Computed values

| crystal | space group | system | method | lowest optical phonon frequency at Γ (imaginary shown as negative) [cm^-1] |
|---|---|---|---|---|
| NbWS4 (niobium tungsten sulfide) | P-6m2, #187 | - | GFN1-xTB (tight binding) | 14.78 |
| BaLiAgGeSe4 | I-4 | +1% uniaxial strain along [001] | r2SCAN | 37.26 |